First-principles data

Compound, Case, Theory, Remark, Result
clean Mo(110), "dicarbonyl(cyclopentadienyl)(ethyl)ruthenium adsorbed, supercell area of 1.12 nm²", r2SCAN+rVV10, -, "change in the cell's dipole moment on adsorption (positive if its positive end points outward) 0.57 e Å; adsorbate-induced work function shift -0.97 eV; zero-point energy correction to the adsorption energy -0.10 eV; entropy change on adsorption (harmonic approximation, 250 °C, 1 bar) -243 J/(mol K)"
"free-standing Hf0.5Zr0.5O2 slab (parent phase: non-polar orthorhombic Pbcn, orientation: (011), cation layers: 8)", "Miller indices referred to a 4.9 × 5.7 × 5.2 Å cell, alternating Hf and Zr planes, clean surface", r2SCAN+rVV10, not checked against measurements, interlayer separation Δz between cation planes 1 and 2 (plane 1 on the higher-vacuum-level side) 1.547 Å; interlayer separation Δz between cation planes 2 and 3 (plane 1 on the higher-vacuum-level side) 1.981 Å; interlayer separation Δz between cation planes 3 and 4 (plane 1 on the higher-vacuum-level side) 1.986 Å; interlayer separation Δz between cation planes 4 and 5 (plane 1 on the higher-vacuum-level side) 1.836 Å; interlayer separation Δz between cation planes 5 and 6 (plane 1 on the higher-vacuum-level side) 1.995 Å; interlayer separation Δz between cation planes 6 and 7 (plane 1 on the higher-vacuum-level side) 1.954 Å
NH2OH in aqueous solution, "singlet, protonated at O on N; ligand, in any protonation state: hydroxylamine", ωB97M-V/SMD//B3LYP-D4 with no outer waters, -, highest occupied orbital eigenvalue ε_H -10.035 eV; LUMO eigenvalue (state may have diffuse character) 1.509 eV; solvation energy ΔE_solv in implicit solvent -21.9 kJ/mol; dipole magnitude 0.78 D
"a 6-atom In cluster on Si(100)-(2×1), with one H on each dimer atom", lowest flat-lying form, r2SCAN+rVV10, the flat form isn't level, "smallest In-In separation within the cluster 2.91 Å; shortest bond length to surface H 2.19 Å; Q_Bader of the cluster 0.52 e; net spin magnetisation of the cluster by Hirshfeld partitioning 0.0 Bohr magnetons; E_adh, frozen free-cluster reference (positive = bound) 1.31 eV"